{"formula": "Co3Ga2Ge2", "sg": "Cmmm", "xc": "DFT (r2SCAN)", "formation enthalpy [eV per atom]": -0.03}
{"formula": "Y2Hf2CuTe2", "sg": "I4/mmm, tetragonal", "xc": "DFT (r2SCAN)", "net magnetization [μB per atom]": 0.00}
{"formula": "Li2GeSe3", "sg": "P21/c, monoclinic", "xc": "hybrid DFT (HSE06)", "calculated E_g (direct) [eV]": 2.66, "calculated band gap with SOC [eV]": 2.45}
{"formula": "RuW17S36", "sg": "Amm2, orthorhombic", "xc": "r²SCAN+rVV10", "ρ [g/cm^3]": 7.43, "formation energy with respect to competing phases [meV atom⁻¹]": 47, "cohesive energy per atom [eV per atom]": 5.68}
{"formula": "La3InTe2", "sg": "Cmcm", "case": "(010) surface", "xc": "r²SCAN+rVV10", "work function φ [eV]": 2.55}
{"formula": "CaY4W2O12", "sg": "C2/m, monoclinic", "xc": "DFT (r2SCAN)", "net magnetization [μB per atom]": 0.00}
{"formula": "Ba2NiIrO6", "sg": "I4/mmm, tetragonal", "xc": "r²SCAN+U", "formation enthalpy [eV per atom]": -1.99}
{"formula": "Ac2Sn2O7", "sg": "Fd-3m, cubic", "xc": "DFT (r2SCAN)", "calculated E_g (direct) [eV]": 3.06}
{"formula": "Ca3Pb2SnTe6", "sg": "C2/m", "case": "(10-1) surface", "xc": "r²SCAN+rVV10", "VBM depth below vacuum [eV]": 4.54}
{"formula": "LaThNiN (101) surface", "sg": "Cmcm, orthorhombic", "case": "nonmagnetic calculation", "xc": "DFT-LDA", "work function φ [eV]": 2.82}
{"formula": "Hf5Ru8In5", "sg": "Cmmm", "case": "(100) surface, slab: large", "xc": "DFT (r2SCAN)", "r²SCAN adsorption energy of CO [eV]": -0.19}
{"formula": "Na4CuAgBi2", "sg": "C2/m, monoclinic", "xc": "hybrid DFT (HSE06)", "calculated E_g (direct) [eV]": 1.05, "calculated band gap with SOC [eV]": 0.64}
{"formula": "Cs3ZrNbAs4", "sg": "P212121, orthorhombic", "xc": "DFT (r2SCAN)", "shear modulus [GPa]": 7, "tensile modulus [GPa]": 18}
{"formula": "Pt5SiSb", "sg": "P4/mmm, tetragonal", "xc": "DFT (r2SCAN)", "bulk modulus K [GPa]": 211}
{"formula": "ordered Hg0.5Cd0.5Te", "sg": "R3m, rhombohedral", "case": "H interstitial (H_i)", "xc": "the study of a defect (r²SCAN+rVV10, against HSE06's band edges)", "defect formation energy at mid-gap under the most favorable growth conditions [eV]": 1.35}
{"formula": "Y2AuAlO5", "sg": "P-6m2, hexagonal", "xc": "DFT (r2SCAN)", "electron density-of-states effective mass [m_e]": 0.51, "hole DOS mass [m_e]": 7.79, "minimum energy separation to the next conduction band for states near the CBM [eV]": 1.03, "effective electron mass m_n* in the direction of lowest mass [m_e]": 0.50, "heaviest principal electron mass [m_e]": 0.54, "magnitude of the exchange splitting of the conduction band edge [eV]": 0.00}